{"formula": "gaseous VO2⁻", "case": "triplet, anion of: vanadium dioxide", "xc": "ωB97X-D3(BJ)", "zero-point energy [eV]": 0.137}
{"formula": "gaseous AsO", "case": "name: arsenic monoxide", "xc": "ωB97X-D3(BJ)", "zero-point energy [eV]": 0.066, "harmonic wavenumber [cm-1]": 1060}
{"formula": "gaseous TeCl4⁻", "case": "doublet, anion of: tellurium tetrachloride", "xc": "ωB97X-D3(BJ)", "zero-point energy [eV]": 0.102, "lowest harmonic wavenumber [cm-1]": 43, "highest harmonic wavenumber [cm-1]": 310}
{"formula": "gaseous ZnMe(hfac)", "case": "name: (hexafluoroacetylacetonato)(methyl)zinc", "xc": "ωB97X-D3(BJ)", "zero-point energy [eV]": 2.817}
{"formula": "gaseous RuH(CO)3", "case": "name: tricarbonylhydridoruthenium", "xc": "ωB97X-D3(BJ)", "zero-point energy [eV]": 0.864, "lowest harmonic wavenumber [cm-1]": 73, "highest harmonic wavenumber [cm-1]": 2223}
{"formula": "gaseous WF5(OiPr)⁺", "case": "doublet, cation of: pentafluoro(isopropoxo)tungsten", "xc": "ωB97X-D3(BJ)", "remark": "the ion is at best metastable", "zero-point energy [eV]": 2.949}
{"formula": "gaseous BCl3(NHMe2)⁺", "case": "doublet, in loosely held pieces, cation of: trichloro(dimethylamine)boron", "xc": "ωB97X-D3(BJ)", "zero-point energy [eV]": 2.705}
{"formula": "gaseous WCl5(NEtMe)", "case": "name: pentachloro(ethylmethylamido)tungsten", "xc": "ωB97X-D3(BJ)", "zero-point energy [eV]": 3.244}
{"formula": "gaseous AlMe2(vinyl)⁺", "case": "doublet, cation of: dimethyl(vinyl)aluminium", "xc": "ωB97X-D3(BJ)", "zero-point energy [eV]": 3.013}
{"formula": "gaseous InBr3(py)⁻", "case": "doublet, anion of: tribromo(pyridine)indium", "xc": "ωB97X-D3(BJ)", "zero-point energy [eV]": 2.443}
{"formula": "gaseous Pt(C2H4)(CO)3⁺", "case": "doublet, cation of: tricarbonyl(ethylene)platinum", "xc": "ωB97X-D3(BJ)", "zero-point energy [eV]": 2.122}
{"formula": "gaseous Co(NH2)2⁺", "case": "quintet, cation of: diamidocobalt", "xc": "ωB97X-D3(BJ)", "zero-point energy [eV]": 1.361, "lowest harmonic wavenumber [cm-1]": 152, "highest harmonic wavenumber [cm-1]": 3590}
{"formula": "gaseous AuMe(PMe3)⁺", "case": "doublet, cation of: methyl(trimethylphosphine)gold", "xc": "ωB97X-D3(BJ)", "zero-point energy [eV]": 4.035}
{"formula": "gaseous BH2(PH3)⁺", "case": "singlet, cation of: dihydrido(phosphine)boron", "xc": "ωB97X-D3(BJ)", "zero-point energy [eV]": 1.301, "lowest harmonic wavenumber [cm-1]": 60, "highest harmonic wavenumber [cm-1]": 2823}
{"formula": "gaseous TaF5(OH2)", "case": "name: aquapentafluorotantalum", "xc": "ωB97X-D3(BJ)", "zero-point energy [eV]": 0.999}
{"formula": "gaseous Hf(EtCp)(NMe2)3", "case": "name: tris(dimethylamido)(ethylcyclopentadienyl)hafnium", "xc": "ωB97X-D3(BJ)", "zero-point energy [eV]": 10.561}
{"formula": "gaseous TeCl(SMe)", "case": "name: chloro(methanethiolato)tellurium", "xc": "ωB97X-D3(BJ)", "zero-point energy [eV]": 1.105, "lowest harmonic wavenumber [cm-1]": 70, "highest harmonic wavenumber [cm-1]": 3186}
{"formula": "gaseous SnH3⁺", "case": "singlet, cation of: tin trihydride", "xc": "ωB97X-D3(BJ)", "zero-point energy [eV]": 0.518}
{"formula": "gaseous BBr2⁺", "case": "singlet, cation of: boron dibromide", "xc": "ωB97X-D3(BJ)", "zero-point energy [eV]": 0.136}
{"formula": "gaseous SiMe2Ph⁺", "case": "singlet, cation of: dimethyl(phenyl)silicon", "xc": "ωB97X-D3(BJ)", "zero-point energy [eV]": 4.523}
{"formula": "gaseous AlMeCl2", "case": "name: dichloro(methyl)aluminium", "xc": "ωB97X-D3(BJ)", "zero-point energy [eV]": 1.062, "highest harmonic wavenumber [cm-1]": 3157}
{"formula": "gaseous Ni(C2Me2)(CO)2⁻", "case": "doublet, anion of: (2-butyne)dicarbonylnickel", "xc": "ωB97X-D3(BJ)", "remark": "more diffuse functions might bind the anion more; the ion is at best metastable", "zero-point energy [eV]": 2.741}
{"formula": "gaseous Sn(iPr)(NMe2)3⁻", "case": "doublet, anion of: tris(dimethylamido)(isopropyl)tin", "xc": "ωB97X-D3(BJ)", "zero-point energy [eV]": 9.150}
{"formula": "gaseous Zn(nPr)⁺", "case": "singlet, cation of: propylzinc", "xc": "ωB97X-D3(BJ)", "zero-point energy [eV]": 2.541}